1. gaseous VO(OiPr)2, name: diisopropoxooxovanadium: B2GP-PLYP-D3(BJ)//ωB97X-D3(BJ) (remark: not checked against measurements) ionization energy without geometry relaxation 7.23 eV, adiabatic ionization energy (AIE) 7.12 eV, electron affinity (vertical) 0.41 eV, adiabatic electron affinity 0.90 eV, vertical detachment energy of the anion 1.36 eV
2. gaseous GaHCl, name: chlorohydridogallium: CCSD(T)//ωB97X-D3(BJ) (remark: not checked against measurements) ionization energy without geometry relaxation 8.61 eV, adiabatic ionization energy (AIE) 7.53 eV, electron affinity (vertical) 1.49 eV, adiabatic electron affinity 1.99 eV, vertical detachment energy of the anion 2.42 eV
3. gaseous RhCp(C2H4), name: (cyclopentadienyl)(ethylene)rhodium: PBE0-D3(BJ)//ωB97X-D3(BJ) (remark: not checked against measurements) ionization energy without geometry relaxation 6.87 eV, adiabatic ionization energy (AIE) 6.57 eV, electron affinity (vertical) 0.59 eV, adiabatic electron affinity 1.00 eV, vertical detachment energy of the anion 1.39 eV
4. gaseous GeF3Br, name: bromotrifluorogermane: r2SCAN-D4//ωB97X-D3(BJ) (remark: this method's mean absolute error is over its lab check's limit) ionization energy without geometry relaxation 12.17 eV
5. gaseous RhCl(CO)2, name: dicarbonylchlororhodium: B2GP-PLYP-D3(BJ)//ωB97X-D3(BJ) (remark: not checked against measurements) ionization energy without geometry relaxation 9.74 eV, adiabatic ionization energy (AIE) 9.57 eV, electron affinity (vertical) 1.95 eV, adiabatic electron affinity 2.46 eV, vertical detachment energy of the anion 3.00 eV
6. gaseous GaMe2Br, name: bromodimethylgallium: ωB97M-V//ωB97X-D3(BJ) ionization energy without geometry relaxation 9.78 eV
7. gaseous SbF4, name: antimony tetrafluoride: ωB97M-V//ωB97X-D3(BJ) (remark: not checked against measurements) ionization energy without geometry relaxation 11.47 eV, adiabatic ionization energy (AIE) 9.97 eV, electron affinity (vertical) 3.69 eV, adiabatic electron affinity 4.68 eV, vertical detachment energy of the anion 5.37 eV
8. gaseous AsEt3, name: triethylarsine: r2SCAN-D4//ωB97X-D3(BJ) (remark: this method's mean absolute error is over its lab check's limit) ionization energy without geometry relaxation 8.17 eV
9. gaseous Mo(O)MeCl, name: chloro(methyl)oxomolybdenum: B2GP-PLYP-D3(BJ)//ωB97X-D3(BJ) (remark: not checked against measurements) ionization energy without geometry relaxation 9.12 eV, adiabatic ionization energy (AIE) 8.22 eV, electron affinity (vertical) 1.43 eV, adiabatic electron affinity 1.55 eV, vertical detachment energy of the anion 1.57 eV
10. gaseous WHF4, name: tetrafluorohydridotungsten: PBE0-D3(BJ)//ωB97X-D3(BJ) (remark: not checked against measurements) ionization energy without geometry relaxation 9.56 eV, adiabatic ionization energy (AIE) 8.88 eV, electron affinity (vertical) 1.58 eV, adiabatic electron affinity 2.24 eV, vertical detachment energy of the anion 2.85 eV
11. gaseous AlCl(NiPr2), name: chloro(diisopropylamido)aluminium: B2GP-PLYP-D3(BJ)//ωB97X-D3(BJ) (remark: not checked against measurements) ionization energy without geometry relaxation 7.73 eV, adiabatic ionization energy (AIE) 6.22 eV, electron affinity (vertical) 1.13 eV, adiabatic electron affinity 1.63 eV, vertical detachment energy of the anion 2.08 eV
12. gaseous SeF3, name: selenium trifluoride: CCSD(T)//ωB97X-D3(BJ) (remark: not checked against measurements) ionization energy without geometry relaxation 11.13 eV, adiabatic ionization energy (AIE) 8.65 eV, electron affinity (vertical) 2.67 eV, vertical detachment energy of the anion 3.57 eV
13. gaseous TiMe3, name: trimethyltitanium: CCSD(T)//ωB97X-D3(BJ) (remark: not checked against measurements) ionization energy without geometry relaxation 7.36 eV, adiabatic ionization energy (AIE) 6.91 eV
14. gaseous PI2, name: phosphorus diiodide: PBE0-D3(BJ)//ωB97X-D3(BJ) (remark: not checked against measurements) ionization energy without geometry relaxation 8.19 eV, adiabatic ionization energy (AIE) 8.16 eV, electron affinity (vertical) 1.79 eV, adiabatic electron affinity 1.95 eV, vertical detachment energy of the anion 1.98 eV
15. gaseous InCl3(NH3), name: amminetrichloroindium: PBE0-D3(BJ)//ωB97X-D3(BJ) (remark: not checked against measurements) ionization energy without geometry relaxation 10.65 eV, adiabatic ionization energy (AIE) 9.96 eV, electron affinity (vertical) 0.51 eV, adiabatic electron affinity 1.53 eV, vertical detachment energy of the anion 2.73 eV
16. gaseous B(CF3)2, name: bis(trifluoromethyl)boron: B2GP-PLYP-D3(BJ)//ωB97X-D3(BJ) (remark: not checked against measurements) ionization energy without geometry relaxation 10.56 eV, IE_ad (rearranged cation structure) 5.62 eV, electron affinity (vertical) 1.61 eV
17. gaseous In(allyl)Me, name: (allyl)(methyl)indium: r2SCAN-D4//ωB97X-D3(BJ) (remark: not checked against measurements) ionization energy without geometry relaxation 6.71 eV, adiabatic ionization energy (AIE) 6.00 eV, electron affinity (vertical) 1.06 eV
18. gaseous ZrMeF, name: fluoro(methyl)zirconium: r2SCAN-D4//ωB97X-D3(BJ) (remark: not checked against measurements; a ground state's spin is unsure) ionization energy without geometry relaxation 6.87 eV, adiabatic ionization energy (AIE) 6.65 eV, electron affinity (vertical) 0.68 eV, adiabatic electron affinity 0.73 eV
19. gaseous Al(OSiH3), name: (siloxo)aluminium: CCSD(T)//ωB97X-D3(BJ) (remark: not checked against measurements) ionization energy without geometry relaxation 9.12 eV, adiabatic ionization energy (AIE) 8.92 eV
20. gaseous GaCl(NEtMe), name: chloro(ethylmethylamido)gallium: r2SCAN-D4//ωB97X-D3(BJ) (remark: not checked against measurements) ionization energy without geometry relaxation 8.26 eV, electron affinity (vertical) 1.50 eV, adiabatic electron affinity 2.24 eV, vertical detachment energy of the anion 2.80 eV
21. gaseous Hf(NH3), name: amminehafnium: ωB97M-V//ωB97X-D3(BJ) (remark: not checked against measurements) ionization energy without geometry relaxation 5.26 eV, adiabatic ionization energy (AIE) 5.19 eV
22. gaseous TaPhF4, name: tetrafluoro(phenyl)tantalum: ωB97M-V//ωB97X-D3(BJ) (remark: not checked against measurements) ionization energy without geometry relaxation 9.68 eV, adiabatic ionization energy (AIE) 9.25 eV, electron affinity (vertical) 0.76 eV, adiabatic electron affinity 1.23 eV, vertical detachment energy of the anion 1.65 eV
23. gaseous CoClBr2, name: dibromochlorocobalt: B2GP-PLYP-D3(BJ)//ωB97X-D3(BJ) (remark: not checked against measurements) ionization energy without geometry relaxation 10.71 eV, IE_ad (rearranged cation structure) 9.83 eV, adiabatic electron affinity 4.48 eV
24. gaseous Ge2, name: digermanium: r2SCAN-D4//ωB97X-D3(BJ) (remark: not checked against measurements) ionization energy without geometry relaxation 7.60 eV, adiabatic ionization energy (AIE) 7.58 eV, electron affinity (vertical) 1.94 eV, adiabatic electron affinity 1.94 eV, vertical detachment energy of the anion 2.04 eV
25. gaseous TiCpF, name: (cyclopentadienyl)fluorotitanium: ωB97M-V//ωB97X-D3(BJ) (remark: not checked against measurements) ionization energy without geometry relaxation 6.55 eV, adiabatic ionization energy (AIE) 6.42 eV, electron affinity (vertical) 0.22 eV
26. gaseous Si(NMe2)2(OMe), name: bis(dimethylamido)(methoxo)silicon: ωB97M-V//ωB97X-D3(BJ) (remark: not checked against measurements) ionization energy without geometry relaxation 6.68 eV, adiabatic ionization energy (AIE) 5.18 eV, electron affinity (vertical) 0.35 eV, adiabatic electron affinity 1.20 eV, vertical detachment energy of the anion 2.04 eV
27. gaseous InCl3(NHMe2), name: trichloro(dimethylamine)indium: B2GP-PLYP-D3(BJ)//ωB97X-D3(BJ) (remark: not checked against measurements) ionization energy without geometry relaxation 10.85 eV, adiabatic IP (cation fragments into a weakly bound complex) 9.25 eV, adiabatic electron affinity 1.35 eV, vertical detachment energy of the anion 2.62 eV
28. gaseous CH2SH, name: sulfanylmethyl radical: B2GP-PLYP-D3(BJ)//ωB97X-D3(BJ) (remark: not checked against measurements) ionization energy without geometry relaxation 7.59 eV, vertical detachment energy of the anion 1.20 eV
29. gaseous ZrCl4(SMe2), name: tetrachloro(dimethyl sulfide)zirconium: ωB97M-V//ωB97X-D3(BJ) (remark: not checked against measurements) ionization energy without geometry relaxation 10.00 eV, adiabatic IP (cation fragments into a weakly bound complex) 8.97 eV, electron affinity (vertical) 0.99 eV, adiabatic electron affinity 1.46 eV, vertical detachment energy of the anion 1.79 eV
30. gaseous Rh(Me-amd)(CO), name: carbonyl(N,N'-dimethylacetamidinato)rhodium: B2GP-PLYP-D3(BJ)//ωB97X-D3(BJ) (remark: not checked against measurements; an electronic state is unsure) ionization energy without geometry relaxation 7.39 eV
31. gaseous ZnCp, name: (cyclopentadienyl)zinc: CCSD(T)//ωB97X-D3(BJ) (remark: not checked against measurements) ionization energy without geometry relaxation 7.88 eV, adiabatic ionization energy (AIE) 7.49 eV, electron affinity (vertical) 1.26 eV, adiabatic electron affinity 1.71 eV, vertical detachment energy of the anion 2.77 eV
32. gaseous SeF6, name: selenium hexafluoride: PBE0-D3(BJ)//ωB97X-D3(BJ) (remark: not checked against measurements) ionization energy without geometry relaxation 15.10 eV, adiabatic IP (cation fragments into a weakly bound complex) 14.21 eV, electron affinity (vertical) 1.67 eV, vertical detachment energy of the anion 4.60 eV